First-principles data

Sr4Pd4O11 in P1
functional: hybrid DFT (HSE06)
calculated lowest direct bandgap: 0.73 eV
calculated fundamental gap including spin–orbit effects: 0.47 eV
calculated E_g^dir (with SOC): 0.71 eV